SrCaRu₂Ge₂ [#99], neutral calcium antisite on the strontium site (Ca_Sr), 24-site supercell by optB88-vdW => density of states N(E) averaged over approximately EF ± 0.4 eV 0.426 states/eV per atom
Mn3SnN [Pm-3m], C substituting for N, 1 in 7 by AM05 => density of states N(E) averaged over approximately EF ± 0.4 eV 0.936 states/eV per atom, spin polarization near the Fermi level -24.27 %, net spin magnetic moment per cell 17.87 Bohr magnetons, maximum local spin moment 0.908 Bohr magnetons
Rb₂PdF₂Cl₂ [#65], neutral native chlorine interstitial (Clᵢ), 28-site supercell by r2SCAN => largest atomic shift in the host crystal 0.455 Å
bismuth pyrotitanate [#12], (110) slab, film 11.2 angstroms in thickness by PBEsol => electron affinity χ 3.76 eV
Ruddlesden-Popper strontium orthotitanate [#139], (100) slab, film 7.7 angstroms in thickness by PBEsol => electron affinity χ 1.66 eV
Sc5Cu2 [C2/c], neutral Cu vacancy, 28-atom cell by optB88-vdW => density of states N(E) averaged over approximately EF ± 0.4 eV 1.172 states/eV per atom
Hg2GeSiP4 [I-4] by BEEF-vdW => formation enthalpy 0.06 eV/atom
Sc₂Ti₂Ge₂N [#139], (100) slab, film 4.0 angstroms in thickness by HSE06 => vacuum work function 3.23 eV
CdZn₃S₃Se [#8], (010) slab, film 3.9 angstroms in thickness by LDA (remark: doubtful: it includes the strain energy of another functional's geometry) => surface energy 0.52 J/m²
MoReS3Te [Pmn21] by r²SCAN+D3(BJ) => formation enthalpy -0.56 eV/atom
Na2SrO2 [P-3m1], (11-20) surface, 11.2 Å film by rev-vdW-DF2 => ionization potential (IP) 3.86 eV
Ti₆NiAg₃Al₂ [#107] by r²SCAN+rVV10 => atomic volume 15.8 Å^3/atom
AuCu₃In [#74] by optPBE-vdW => density of states N(E) averaged over approximately EF ± 0.2 eV 0.290 states/eV per atom
Cd4HgO5 [I4/m], (001) surface, 9.4 Å film by N12 (remark: doubtful: the average over energy may be far from the value at the Fermi level itself, and can even change the other way) => density of states N(E) averaged over approximately EF ± 0.2 eV 0.323 states/eV per atom
MnPdCu₄ [#216] by r²SCAN+rVV10 => density of states N(E) averaged over approximately EF ± 0.4 eV 0.409 states/eV per atom, spin polarization near the Fermi level -14.66 %, maximum local spin moment 4.317 Bohr magnetons
Ba8Pt3S [R-3m], Sr substituting for Ba (next to 2 Pt and 1 S), 12.5% Sr by r2SCAN => density of states N(E) averaged over approximately EF ± 0.4 eV 0.693 states/eV per atom
Mn₃Fe₄ [#12] by PBEsol => net spin moment 1.53 μB/atom
La₃Co₃Sb [#176], (0001) slab, film 8.5 angstroms in thickness by PBEsol => net spin moment 0.00 μB/atom
ScTi₃ [#194], neutral scandium vacancy (V_Sc), 24-atom supercell, Ti-rich conditions by PET-MAD-S 1.6 (machine-learned potential) => energy of formation 2.61 eV
RbK₂OsO₄ [#119], (100) slab, film 12.7 angstroms in thickness by r²SCAN+rVV10 => maximum local spin moment 0.457 Bohr magnetons
Ni₃AgCu₂Sn₂ [#6] by PBEsol+DMFT => largest long-lived d-shell local moment in the paramagnetic state 0.072 Bohr magnetons, max. instantaneous d moment 0.954 Bohr magnetons, quasiparticle mass enhancement 1.287
ZnSbN [#8], cadmium on the zinc site (Cd_Zn) (site 2 of 2), substituted fraction x = 1/10 by HSE06+D3(BJ) (remark: doubtful: the average over energy may be far from the value at the Fermi level itself, and can even change the other way) => density of states N(E) averaged over approximately EF ± 0.4 eV 0.160 states/eV per atom
TlCoCl3 [P63/mmc], (10-10) surface, 5.9 Å film by HSE06 (remark: doubtful: this k-mesh is coarse for a metal) => ionization potential (IP) 7.13 eV
AuGaSe2 [P42/m], (101) surface, 8.8 Å film by HSE06 => surface energy 0.23 J/m²